Ge diffusion along the coincidence interface of Rh(111) with O-terminated α-quartz SiO2(0001), matched at 13:4 surface cells, rotated by 13.9°, SiO2 strained by -1.5% and -1.5% | RPBE (remark: the same calculation in r2SCAN missed its lab check; an idealized interface; metastable, as the host can rebuild around the defect) | interstitial or interstitialcy Ge defect energy, with the most stable Ge state there as zero 0.70 eV